crystal; system; theory; remark; average effective coordination number of Si; average bond length d_avg at the Si site [Å]; avg. Si partial charge (Bader) [e]; average change in the vectors between bonded atoms far from any dopant [Å]
isolated slab with 6 metal-atom layers built from bulk ferroelectric Pca21 HfO2 in the (111) orientation; polar axis c, 1×2 cell, with 2 × (OH⁻ added on the positive face and H⁺ added on the negative face), doped with 1 Si for Hf per 90 Å² cell, dopants in the outermost cation layer at the polarization's negative face; r2SCAN+rVV10; not checked against measurements; 4.0; 1.652; 3.19; 0.00